| Compound | Method | Peak power factor with electrons at 600 K for 10 fs along the best axis [μW/(cm K²)] | Peak power factor with holes at 600 K for 10 fs along the best axis [μW/(cm K²)] | Conductivity mass with 10²¹ holes per cm³ at 600 K [mₑ] | Complexity factor with 10²¹ holes per cm³ at 600 K |
|---|---|---|---|---|---|
| NaCl-type ClCu | DFT-r2SCAN | 21.0 | 152.8 | 1.24 | 16.1 |